## Sc5Al(010) [Cmmm, No. 65]
RPBE results
RPBE adsorption energy of H: -0.80 eV
RPBE adsorption energy of S: -3.74 eV
hydrogen adsorption energy minus sulfur adsorption energy calculated with the RPBE functional: 2.95 eV

## ScTe3 [Cmcm, No. 63]
r2SCAN+D4 results
heat of formation: -0.8 eV/atom

## HfTa5Mo6 [Immm, No. 71], palladium dissolved at low concentration
r2SCAN results
Pd solution enthalpy: -1.22 eV
Pd dissolution enthalpy under solute-saturated conditions: 0.37 eV
relaxation volume of the Pd solute: -0.5 Å3

## Th2CI3 [Pbcn, No. 60]
r2SCAN+D4 results
B0: 25 GPa

## La2Cu5Ga3 [Pm, No. 6]
r2SCAN results
heat of formation: -0.4 eV/atom

## Ta3Ni4(107) [I4/mmm, No. 139], without spin polarization
r2SCAN results
work function: 4.6 eV

## Ti4CO [P-3m1, No. 164]
r2SCAN results
crystal density: 4.81 g/cm3
decomposition energy (negative if stable): 81 meV/atom
cohesive energy Ec: 6.17 eV/atom
total DOS at the Fermi energy: 0.64 per eV per atom

## La27Pt17Pb [P1, No. 1]
r2SCAN results
average volume per atom: 28 Å3/atom

## Cu4TeSe3 [Pmn2_1, No. 31]
r2SCAN+rVV10 results
total magnetic moment per atom: 0.0 μB per atom

## Ca5Pt2Sb [I4/mcm, No. 140]
r2SCAN results
average volume per atom: 27 Å3/atom

## CaNd2Te4(110) [I-42d, No. 122]
r2SCAN results
adsorption energy of intact H2 (r²SCAN): -0.14 eV

## Zn2PN3 [Cmc2_1, No. 36]
r2SCAN (on a learned potential's structures, which DFT didn't relax again where its forces were small, with any size correction from that potential's own relaxations) results
migration energy Em of Cu_i along the easiest route: 0.353 eV

## Tl2TiO3 [Pnma], (101) surface
r2SCAN results
ionization energy: 4.8 eV

## CuAu-I ordered InGaAs2
HSEsol results
average volume per atom: 25 Å3/atom

## Ca15CdAl24O52 [R3m, No. 160]
r2SCAN results
average volume per atom: 15 Å3/atom

## TiRh4In3 [I4/mmm, No. 139]
r2SCAN results
mean E_vac for a set of vacancies: 1.24 eV

## ZnAl2O4 spinel [Fd-3m]
r2SCAN results
separation between the STH level and the top of the valence band: 1.00 eV
hole self-trapping energy: 0.23 eV

## SrCa3O4 [Pm-3m, No. 221]
r2SCAN, without spin-orbit coupling, over all directions results
electron band mass: 0.57 m₀

## Sc7Ga2Te2 [Imm2]
r2SCAN results
B0: 72 GPa

## TiTaB4 [P6/mmm, No. 191]
r2SCAN results
average volume per atom: 9 Å3/atom

## Li3Ag2 [P4/mmm, No. 123]
r2SCAN results
heat of formation: -0.1 eV/atom

## MoGeAs [C2/m]
r2SCAN results
modulus of elasticity in shear: 102 GPa
elastic modulus: 250 GPa

## Y4AgTe [Pnma, No. 62], neutral Te vacancy (V_Te), under tellurium-rich conditions
r2SCAN+rVV10 results
defect formation energy: 4.7 eV

## Ca2CrWO6 [P-1, No. 2]
r2SCAN+U results
maximum on-site magnetic moment: 2.38 μB
μ0M: 0.00 T
energy by which FM order is favored over the best competing order: -22 meV per magnetic atom

## RbNi5Sb3 [Cmcm, No. 63]
r2SCAN results
average volume per atom: 18 Å3/atom

## GdBiS3 [Pnma, No. 62]
HSE06 results
calculated energy gap: 2.4 eV

## SnGeO4 [Cmmm, No. 65]
HSE06 results
total magnetic moment per atom: 0.0 μB per atom

## Ca3Co4Ge4 [I-43m, No. 217]
r2SCAN results
B0: 82 GPa

## SrBiO3 [P2_1/c, No. 14]
r2SCAN results
elongation of the equilibrium crystal shape: 1.01
equilibrium morphology flatness: 1.023
percentage of total facet area from the dominant form in the equilibrium morphology: 28 %
area-averaged γ of the equilibrium crystal shape (ECS): 0.72 J/m^2
E_f of a 5 nm nanoparticle: -1.907 eV/atom
equilibrium crystal shape (ECS) sphericity Ψ: 0.94

## RuIn2 [Fddd, No. 70]
r2SCAN, harmonic results
r2SCAN-calculated lowest optical vibrational frequency at Γ (minus sign for imaginary modes): 41 cm^-1
highest Γ-point phonon frequency without LO-TO splitting (r2SCAN): 224 cm^-1
lowest phonon frequency at cell-doubling wave vectors from r2SCAN (negative values denote imaginary modes): 53 cm^-1
softest unstable phonon frequency calculated with the r2SCAN functional (negative, or 0 if there is none): 0 cm^-1
phonon cutoff frequency from r2SCAN: 224 cm^-1
phonon DOS centroid (r2SCAN): 134 cm^-1

## Ra2CuScO4(110) [P4/mmm, No. 123]
r2SCAN results
ionization energy: 4.4 eV

## TlBiTe2 [R-3m, No. 166]
r2SCAN results
heat of formation: -0.4 eV/atom